First-principles data

BiCuSe2 (Pnma, #62) by DFT (PBEsol) => computed width of the largest electronic gap close to E_F 0.256 eV, computed electronic gap between occupied and empty levels 0.256 eV
wolframite-type VInO4, Fe atom occupying a vanadium lattice site, 1 in 4 by PBE0 => computed width of the largest electronic gap close to E_F 3.245 eV, computed electronic gap between occupied and empty levels 3.245 eV, total spin moment m_s of the cell 3 μ_B, maximum local spin moment 2.572 μ_B
ScLiNa2Cl6 (R3, #146), neutral vacant Cl site (site 1 of 2), 40-atom cell by HSE06+SOC => computed width of the largest electronic gap close to E_F 4.402 eV, total spin moment m_s of the cell 1 μ_B, maximum local spin moment 0.500 μ_B, maximum absolute site-resolved orbital moment m_orb 0.019 μ_B
Mg2NaRbP2 (P4mm, #99), Ba atom occupying a Rb lattice site, 1 in 8 by AM05 => computed width of the largest electronic gap close to E_F 1.181 eV, computed electronic gap between occupied and empty levels 0.000 eV
InSiTe3 (P-31m), Mg substituting for In, 25% Mg by HSE06+D3(BJ) => computed width of the largest electronic gap close to E_F 0.978 eV, computed electronic gap between occupied and empty levels 0.000 eV
Ag2SrS2 (I41/amd, #141) by DD-r²SCANH => computed width of the largest electronic gap close to E_F 3.509 eV, computed electronic gap between occupied and empty levels 3.509 eV
MgZrTiO5 (Cmc21), Sb substituting for Ti, 1 in 6 by evGW@r²SCAN => computed width of the largest electronic gap close to E_F 3.272 eV, computed electronic gap between occupied and empty levels 2.104 eV
Zn3Hg2CdSe6 (Pmm2, #25) by r2SCAN meta-GGA => computed width of the largest electronic gap close to E_F 0.626 eV, computed electronic gap between occupied and empty levels 0.626 eV
Zn3CdS2Te2 (R3m, #160) by r2SCAN meta-GGA => computed width of the largest electronic gap close to E_F 0.250 eV, computed electronic gap between occupied and empty levels 0.250 eV
BiAgSBr2 (Cmcm, #63) by HSE06+D3(BJ) => computed width of the largest electronic gap close to E_F 1.342 eV, computed electronic gap between occupied and empty levels 1.342 eV
rocksalt MgO, Au atom occupying a Mg lattice site, 1 in 16 by HSE06 hybrid DFT (remark: doubtful) => computed width of the largest electronic gap close to E_F 2.167 eV; vs experiment: undoped MgO (Fm-3m): band gap 7.67 eV (ground-state structure, not zinc-blende; at Γ)
Zn2Mg2CsAs3 (Pmmm, #47), neutral He interstitial, 32-atom cell by HSE06 hybrid DFT => computed width of the largest electronic gap close to E_F 1.492 eV, computed electronic gap between occupied and empty levels 1.492 eV
CaCsBr3 (Cmcm, #63), Tl atom occupying a Cs lattice site, 1 in 6 by r2SCAN meta-GGA => computed width of the largest electronic gap close to E_F 4.813 eV, computed electronic gap between occupied and empty levels 4.813 eV
ScOCl, Te atom occupying a Cl lattice site in a sheet, 1 in 8 by HSE06 hybrid DFT => computed width of the largest electronic gap close to E_F 2.014 eV, computed electronic gap between occupied and empty levels 1.473 eV, total spin moment m_s of the cell 1 μ_B, maximum local spin moment 0.606 μ_B
epsilon-FeSi (P213, #198) by HLE17 => computed width of the largest electronic gap close to E_F 0.221 eV, computed electronic gap between occupied and empty levels 0.221 eV; vs experiment: band gap 0.06 eV (ε, B20)
Al2In2PAs3 (P-4m2, #115) by DFT (PBEsol) => computed width of the largest electronic gap close to E_F 0.843 eV, computed electronic gap between occupied and empty levels 0.843 eV
TaCsI6 (C2/c, #15), neutral vacant I site (site 1 of 3), 32-atom cell by HSE06 hybrid DFT => computed width of the largest electronic gap close to E_F 1.064 eV, computed electronic gap between occupied and empty levels 0.565 eV, total spin moment m_s of the cell 1 μ_B, maximum local spin moment 0.718 μ_B
scheelite VLuO4 by HISS => computed width of the largest electronic gap close to E_F 4.875 eV, computed electronic gap between occupied and empty levels 4.875 eV; vs experiment: VLuO4 (I41/amd): band gap 3.8 eV (single crystal)
ordered AlP0.2Sb0.8 (I-4, #82), neutral vacant Sb site, 40-atom cell by TASK (remark: doubtful) => computed width of the largest electronic gap close to E_F 0.688 eV
GaLi5S4 (P21/m, #11) by LC-ωPBE => computed width of the largest electronic gap close to E_F 8.786 eV, computed electronic gap between occupied and empty levels 8.786 eV
spinel Ni2GeO4, Sn atom occupying a Ni lattice site, 6.25% Sn by HSE06 hybrid DFT (remark: doubtful: the moment doesn't fit the electron count, so bands are partly filled on this k-mesh) => computed width of the largest electronic gap close to E_F 3.032 eV, computed electronic gap between occupied and empty levels 0.000 eV, total spin moment m_s of the cell 29 μ_B, maximum local spin moment 1.700 μ_B
TiSi6C7 (Imm2, #44), Ge atom occupying a Si lattice site (site 1 of 3), 16.7% Ge by r²SCAN+SOC => computed width of the largest electronic gap close to E_F 1.375 eV, computed electronic gap between occupied and empty levels 1.375 eV
karrooite (Ti2MgO5) (Cmcm, #63), Si atom occupying an O lattice site (next to 2 Mg and 2 Ti), 1 in 30 by r²SCAN+rVV10 => computed width of the largest electronic gap close to E_F 1.965 eV, computed electronic gap between occupied and empty levels 0.564 eV; vs experiment: undoped Ti2MgO5 (pseudobrookite, Cmcm): band gap 3.4 eV
Zn4BeSe3Te2 (Imm2, #44), Al atom occupying a Zn lattice site (site 2 of 4), 1 in 12 by DFT (PBEsol) => computed width of the largest electronic gap close to E_F 1.105 eV, computed electronic gap between occupied and empty levels 0.000 eV